First-principles data

BaMgGa3 (space group I-4m2), (100) surface, 13.5 Å film
functional: HISS
remark: doubtful: it includes the strain energy of another functional's geometry
surface formation energy: 0.81 J/m^2

(110) Rh3NiGa2 surface (space group No. 123), 6.3 Å film
functional: PET-OMat-S (machine-learned potential)
surface formation energy: 1.46 J/m^2

LaAgCuGe2 (space group I-4m2), (100) surface, 6.4 Å film
functional: vdW-DF3-opt2
remark: doubtful: it includes the strain energy of another functional's geometry
surface formation energy: 1.38 J/m^2

(10-10) Pb3Sn3S2Se4 surface (space group No. 164), 10.9 Å film
functional: vdW-DF3-opt1
remark: doubtful: it includes the strain energy of another functional's geometry
surface formation energy: 0.52 J/m^2

(100) WRuNi2 surface (space group No. 139), 7.3 Å film
functional: r2SCAN
surface formation energy: 2.86 J/m^2

(110) PtPd3P surface (space group No. 12), 10.6 Å film
functional: HSE06
remark: doubtful: it includes the strain energy of another functional's geometry
surface formation energy: 1.63 J/m^2

(100) TaMo2B2 surface (space group No. 127), 6.1 Å film
functional: PET-OMat-S (machine-learned potential)
surface formation energy: 2.77 J/m^2

(101) Sr2Cu surface (space group No. 139), 11.0 Å film
functional: mBEEF
remark: doubtful: it includes the strain energy of another functional's geometry
surface formation energy: 0.54 J/m^2